{"compound": "ReMn₂B", "space_group": "Cmcm", "system": "transition: Néel", "method": "r2SCAN disordered spins", "mean-field estimate of T_N from the spin-disordered state [K]": 1039}
{"compound": "FeGa₆Ge₂", "space_group": "P-62m", "system": "transition: Néel", "method": "r2SCAN disordered spins", "mean-field estimate of T_N from the spin-disordered state [K]": 402}